Q: What does DFT (PBE) give for SnAgIn2 in #123?
A: The N(E) within ~0.2 eV of EF is 0.441 states/eV per atom.

Q: What does r2SCAN+rVV10 give for the neutral point defect V_{Zr} in ZrTiS2Se2 in #164 (24 atoms per supercell, pure elements as reference)?
A: The E_form is 7.76 eV.

Q: What does DFT (r2SCAN) give for a neutral W vacancy (8-fold site) in W5Ge3 in P63/mcm (32-atom cell)?
A: The N(E) within ~0.4 eV of EF is 0.610 states/eV per atom.

Task: estimate the PBE0@PBE result for WMoTe4 in #12.
Answer: calculated band gap Eg 1.81 eV